Computed values

Ca4Sb2O9 [P-3c1] | HSE06 | computed energy band gap 4.9 eV